{"compound": "LiSrP", "space_group": "P4/nmm", "method": "DFT-LDA", "elastic constant C13 [GPa]": 36.18, "elastic constant C33 [GPa]": 72.83, "elastic constant C44 [GPa]": 37.59, "Poisson's ratio (Hill average)": 0.219, "longitudinal speed of sound in a polycrystal [km/s]": 5.505, "transverse speed of sound in a polycrystal [km/s]": 3.301}
{"compound": "Ga3Al4Sb7", "space_group": "I-4m2", "method": "GGA-PBEsol", "elastic constant C13 [GPa]": 38.97, "elastic constant C33 [GPa]": 80.60, "elastic constant C44 [GPa]": 37.82, "Poisson's ratio (Hill average)": 0.262, "Vickers hardness (empirical estimate) [GPa]": 4.528, "longitudinal speed of sound in a polycrystal [km/s]": 4.400}
{"compound": "ScPtCu", "space_group": "I4mm", "method": "GGA-PBEsol", "elastic constant C13 [GPa]": 111.9, "elastic constant C33 [GPa]": 253.5, "elastic constant C44 [GPa]": 54.65, "Drude plasma energy (mean over directions) [eV]": 4.458, "Drude plasma energy (in the basal plane) [eV]": 4.368, "Drude plasma energy (along c) [eV]": 4.632}
{"compound": "TiRuPtAl", "space_group": "P4mm", "method": "r2SCAN meta-GGA", "elastic constant C13 [GPa]": 139.0, "elastic constant C33 [GPa]": 407.4, "elastic constant C44 [GPa]": 93.11, "Poisson's ratio (Hill average)": 0.316, "longitudinal speed of sound in a polycrystal [km/s]": 5.646, "transverse speed of sound in a polycrystal [km/s]": 2.927}
{"compound": "ZnSiN2", "space_group": "R-3m", "method": "GGA-PBEsol", "elastic constant C13 [GPa]": 102.3, "elastic constant C33 [GPa]": 502.5, "elastic constant C44 [GPa]": 66.52, "Poisson's ratio (Hill average)": 0.283, "longitudinal speed of sound in a polycrystal [km/s]": 8.449, "transverse speed of sound in a polycrystal [km/s]": 4.646}
{"compound": "ZrNbRu", "space_group": "I4mm", "method": "GGA-PBEsol", "elastic constant C13 [GPa]": 133.5, "elastic constant C33 [GPa]": 264.1, "elastic constant C44 [GPa]": 88.69, "Poisson's ratio (Hill average)": 0.307, "longitudinal speed of sound in a polycrystal [km/s]": 5.755, "transverse speed of sound in a polycrystal [km/s]": 3.037}
{"compound": "ordered MoSe1.25Te0.75", "space_group": "P3m1", "method": "rVV10", "elastic constant C13 [GPa]": 14.38, "elastic constant C33 [GPa]": 53.65, "elastic constant C44 [GPa]": 14.48, "Poisson's ratio (Hill average)": 0.238}
{"compound": "Sc2SeP", "space_group": "R-3m", "method": "GGA-PBEsol", "elastic constant C13 [GPa]": 63.14, "elastic constant C33 [GPa]": 158.4, "elastic constant C44 [GPa]": 79.32, "Poisson's ratio (Hill average)": 0.229, "longitudinal speed of sound in a polycrystal [km/s]": 6.414, "transverse speed of sound in a polycrystal [km/s]": 3.805}